| Compound | Symmetry | Functional | Energy of formation [eV/atom] |
|---|---|---|---|
| Ti6Si2C | P4/mmm | DFT-PBEsol | -0.6 |
| Sn2Sr | #141 | DFT (LDA) | -0.5 |
| Zn4Au2Pt3Rh3 | #139 | PET-OMAD-S (machine-learned potential) | -0.3 |
| NbMg4SO4 | #87 | DFT-r2SCAN | -2.1 |
| Al3Se2S2 | C2/m | PET-OMat-S (machine-learned potential) | -0.8 |
| MoHf3N4 | #139 | DFT-PBEsol | -1.5 |
| ZnAuY4 | #123 | DFT-HSE06 | -0.4 |
| Ga2LiGe | #123 | DFT-r2SCAN | -0.1 |